Simulation summary

1. ScInAlN3 (P3m1), -0.75% [11-20] uniaxial strain: r²SCAN volume per atom 10.7 A^3/atom